Simulation summary

indium zinc oxide (amorphous, 1 In per 3 Zn), O atom (bonded to 3 In and 1 Zn; 2.74 Å from the defect) at an O vacancy (charge +2; the missing O was bonded to 1 In and 3 Zn; nearest metals Zn at 2.3 Å, In at 2.3 Å, Zn at 2.6 Å, Zn at 2.7 Å and Zn at 2.7 Å) | DFT-r2SCAN (remark: not checked against measurements; a learned potential made the glass; without the cell's charged background, about 0.2 eV higher per unit of positive charge; with the core hole its sign may differ) | O 1s binding energy shift in the initial-state approximation, relative to the O mean in the pristine film 0.09 eV | initial-state oxygen 1s core-electron binding energy minus that of the same atom without the defect 0.40 eV